Calculated properties

1. heavily Mg-doped Si3Ge (P-4m2) with 6.25% substitution on the Ge sublattice (7.5×10²⁰ cm⁻³), ordered alloy host at its undoped r2SCAN lattice constants, with a periodic neutral impurity array: r2SCAN meta-GGA (remark: not checked against measurements) mean lattice strain Δa/a on cell relaxation 0.235 %, c-axis strain εc for an unconstrained cell 0.641 %, basal-plane strain upon cell relaxation 0.032 %, linear lattice strain per unit dopant concentration 3.12 Å³, calculated ΔEg from dopant-induced strain only -0.015 eV
2. indium zinc oxide (amorphous, 2 In per 1 Zn), In atom (bonded to 6 O; 2.64 Å from the defect) at interstitial H (charge +1; as a hydroxyl; nearest metals Zn at 2.4 Å, In at 2.5 Å, In at 2.6 Å, In at 2.7 Å and Zn at 2.8 Å): r2SCAN meta-GGA (remark: such values missed their lab check, which had only other elements; a learned potential made the glass) ¹¹⁵In quadrupolar coupling constant C_Q -284 MHz, quadrupolar asymmetry 0.61
3. adsorbed (CH3)2NNH2 on Ru(0001) bearing 1.3 preadsorbed 2,4-dimethylpentadienyl (dmpd) groups per nm², 1.59 nm² cell, dmpd: 2,4-dimethylpentadienyl: rev-vdW-DF2 (remark: this method missed its lab check on clean surfaces; the clean surface's cell may differ in width) change in E_ads with respect to the pristine surface (positive = less strongly bound) 0.29 eV
4. aqueous conversion of [Pb(C6H6O7)(H2O)5] (pentagonal pyramidal, singlet, ligand bound by 1 carboxyl O, protonated at alcohol O and carboxyl O) to [Pb(C6H6O7)(H2O)] (seesaw, singlet, ligand bound by 1 alcohol OH and 2 carboxyl O, protonated at carboxyl O and coordinated alcohol O), balanced by liquid water; ligand, in any protonation state: citrate: ωB97M-V/SMD//B3LYP-D4 with 12 explicit outer waters and a learned potential's vibrations (remark: not checked against measurements; unsure by about 10 kJ/mol) standard free energy change ΔG° at 25 °C 13.0 kJ mol⁻¹
5. initially bare CoSi2(111), ending in a Si-Co-Si trilayer, after adsorbing 8.2 Br per nm², reaction HBr(g) → Br(surface) + 1/2 H2(g), 1.10 nm² cell: r²SCAN+rVV10 (remark: not checked against measurements) integral reaction energy at this coverage, averaged from zero coverage -1.44 eV
6. interstitially incorporated C close to where the SiO2 film meets the 4H-SiC(11-20) substrate, 4.6 Å from interface 2 in the amorphous SiO2 layer, with 1 O and 1 Si nearest neighbors at charge +2 versus 1 O and 2 Si at charge -2: HISS (remark: one site in one model; includes a wider rearrangement of the stack; not converged with the cell's size; the same calculation in HSE06 missed its lab check) effective correlation energy U_eff at charge state 0 2.24 eV, effective correlation energy U_eff at charge state -1 1.42 eV
7. TiCl4* + Al* → TiCl3* + AlCl* on Al3Ti(110) (Al termination, precovered with 17.1 Al per nm²), surface cell area 1.4 nm²: harmonic transition-state theory on rev-vdW-DF2 (remark: this method missed its lab check on clean surfaces' barriers; includes a transfer of charge that depends on the cell, and is probably overstated; the surface itself rearranges; the layer rearranges into a higher form than its reference, and a lower one may exist; the path may rise further; only an estimate, as no saddle converged; may be too fast, as any rise to the separated fragments isn't counted) log10 of the forward rate constant in s⁻¹ at 200 °C, per site at unit coverages 9.9, log10 of the forward rate constant in s⁻¹ at 300 °C, per site at unit coverages 10.4, log10 of the forward rate constant in s⁻¹ at 400 °C, per site at unit coverages 10.7
8. In2O3 (amorphous), O atom (of a hydroxyl; neighbours In at 2.19 Å (which has 5 O), In at 2.31 Å (6 O), In at 2.47 Å (5 O); H at 0.974 Å; 0.97 Å from the defect) at interstitial H (charge +1; as a hydroxyl; nearest metals In at 2.6 Å, In at 2.7 Å, In at 3.1 Å, In at 3.3 Å and In at 3.4 Å): HSE06 ΔSCF on r²SCAN geometries (remark: a learned potential made the glass; includes a lasting rearrangement of the glass; without the cell's charged background, about 0.2 eV higher per unit of positive charge) O 1s XPS binding energy shift vs. the mean over O atoms in the defect-free film 1.19 eV